Calculated properties

| Formula | Space group | System | Functional | Remark | Result | observed |
|---|---|---|---|---|---|---|
| O4PbSr2 | #139 | - | PBEsol | - | lowest zone-center optical phonon frequency (negative if imaginary) -64.96 cm^-1; relative permittivity εr (electronic contribution, averaged over directions) 4.679; polarization-averaged long-wavelength refractive index 2.163 | - |
| Hf3Fe | Cmcm | +3% biaxial strain in the (001) plane, other dimensions held | r²SCAN | - | density of electronic states g(E) within roughly 0.2 eV on either side of the Fermi level 1.098 states/eV per atom; ΔE vs. the undeformed cell 27.71 meV atom⁻¹; ⟨σ∥⟩ (tension positive) 7.479 GPa | - |
| CGe4Sn | #156 | - | r²SCAN | - | calculated density 5.521 g/cc; mean nearest-neighbor separation 2.270 angstrom; lattice parameter a 3.884 angstrom; unit-cell edge length c 9.697 angstrom; mean distance d_avg of the 4 nearest atoms from the C site 2.225 angstrom | - |
| C3N2NbZr4 | #166 | - | r²SCAN | - | density of electronic states g(E) within roughly 0.2 eV on either side of the Fermi level 0.219 states/eV per atom | - |
| BeHgGe2P4 | Fmm2 | - | HSE06 | - | calculated density 5.073 g/cc; mean nearest-neighbor separation 2.249 angstrom | - |
| O7Sb2Sr2 | #12 | - | PBEsol | - | E_form -2.0 eV per atom | - |
| Fe2Ag3Ge | P63/mmc | - | r²SCAN | - | cell volume per atom 17 Å^3/atom | - |
| NbSe2 | #194 | +3% strain along [1-100], no Poisson relaxation | rev-vdW-DF2 | - | density of electronic states g(E) within roughly 0.4 eV on either side of the Fermi level 0.637 states/eV per atom; ΔE vs. the undeformed cell 7.844 meV atom⁻¹; applied uniaxial stress (σ > 0 for tension) 3.836 GPa | - |
| CrRuIrGa | R3m | -1% uniaxial strain along [1-100] | PET-OMat-S (machine-learned potential) | - | ΔE vs. the undeformed cell 1.351 meV atom⁻¹; applied uniaxial stress (σ > 0 for tension) -3.121 GPa | - |
| Ga2O8SbTa | #65 | at a pressure of 3 GPa | PBEsol | - | calculated band gap 1.6 eV | - |
| FeGaO4 | I41md | - | PBEsol | - | density of electronic states g(E) within roughly 0.4 eV on either side of the Fermi level 0.337 states/eV per atom; highest spin magnetic moment among all atomic sites 1.999 μB | - |
| CoLi4S7Sn2 | #5 | - | PBEsol | doubtful | hole conductivity effective mass (directional harmonic mean) 3.174 m_0 | - |
| Co8MoTi2W | #156 | at a pressure of 6 GPa | EAM (force field) | - | cell volume per atom 13 Å^3/atom | - |
| TaAgZn6 | P4/mmm | - | PBEsol | - | density of electronic states g(E) within roughly 0.2 eV on either side of the Fermi level 0.378 states/eV per atom | - |
| TaVP2O10 | P4mm | at 4 GPa | PET-OMat-S (machine-learned potential) | - | cell volume per atom 12 Å^3/atom | - |
| Al3As7B2In2 | #160 | - | LAK | - | reflectance R at λ = 589 nm 31.46 %; refractive index n (λ = 589 nm) 3.511; extinction coefficient at 589 nm 0.374; refractive index n (λ = 193 nm) 1.464; extinction coefficient at 193 nm 2.685 | - |
| C2H9N4O4As | #9 | - | HSE06+D3 | - | calculated band gap 6.5 eV | - |
| Bi2EuMg | #139 | - | HISS | - | highest spin magnetic moment among all atomic sites 7.015 μB | - |
| IrNi3Si4Zr2 | #115 | biaxially strained by +1% in the (001) plane, cell otherwise fixed | HSE06 | - | density of electronic states g(E) within roughly 0.2 eV on either side of the Fermi level 0.203 states/eV per atom | - |
| Ag3CuO12V4 | #71 | +3% (001) biaxial strain | mBEEF | doubtful: the average over energy may be far from the value at the Fermi level itself, and can even change the other way | density of electronic states g(E) within roughly 0.4 eV on either side of the Fermi level 0.373 states/eV per atom | - |
| CaIrNi | Imma | - | HISS | - | calculated band gap 0.0 eV | - |
| InSe | #12 | - | HSE06+D3 | - | lattice parameter a 11.52 angstrom; b-axis length 4.074 angstrom; unit-cell edge length c 5.110 angstrom; calculated density 5.697 g/cc; mean nearest-neighbor separation 2.663 angstrom; ∠(a, c) of the conventional cell 109.6 ° | InSe (rhombohedral, R3m): density 5.53 g/cm³ |
| HfTiFe3Sb2 | Cm | Cm order | PBEsol | - | E_form -0.5 eV per atom | - |
| FGeO3PbRb | #187 | using the CsPbGeO3F cell parameters | GW (G0W0 from r2SCAN) | - | calculated direct band gap 4.880 eV | - |